When trigonal In1 N3 Y2 [P-3m1, No. 164] (at 10 GPa) is calculated with DFT (PBEsol), the C33 is 354.4 GPa and the C44 is 106.3 GPa.
When monoclinic S6 Sn1 Ta2 [C2/m, No. 12] is calculated with PET-OMAD-S (machine-learned potential) (remark: doubtful: it includes the strain energy of another functional's geometry), the formation energy per atom is -0.83 eV/atom.
When an atomically thin sheet of Mo1 Te4 W1 (-1% biaxial strain in its plane) is calculated with DFT (PBEsol), the average DOS within approximately ±0.2 eV of the Fermi level is 0.205 states/eV per atom, the strain energy per atom is 3.120 meV per atom and the mean normal membrane stress (tension positive) is -1.356 N/m.
When rhombohedral Ge1 Os4 Si3 [R3, No. 146] (+1.5% biaxial strain in the (11-20) plane) is calculated with DFT (PBEsol) (remark: doubtful), the mh* (harmonic average over directions) is 0.845 m_0.
We ran DFT (PBE) on tetragonal Cd2 Mg1 Te3 [I-4m2, No. 119] and found that its computed band gap Eg is 1.13 eV.
When hexagonal Hf1 N2 V1 [P-6m2, No. 187] (+2.4% biaxial strain in the (0001) plane) is calculated with DFT (PBEsol), the average DOS within approximately ±0.2 eV of the Fermi level is 0.572 states/eV per atom, the average electron speed at the Fermi level is 3.072 10⁵ m/s, the strain energy per atom is 20.29 meV per atom and the average in-plane stress (σxx + σyy)/2 (tensile > 0) is 13.18 GPa.
We ran vdW-DF-cx on monoclinic Bi1 Sb1 Te3 [Cm, No. 8] (at 1 GPa) (remark: doubtful) and found that its average DOS within approximately ±0.2 eV of the Fermi level is 0.070 states/eV per atom.
When hexagonal Mg1 Mn6 Sn6 [P6/mmm, No. 191] (spins alternating (10-11) planes) is calculated with DFT (r2SCAN), the net magnetic moment μ is 0.00 μ_B/atom.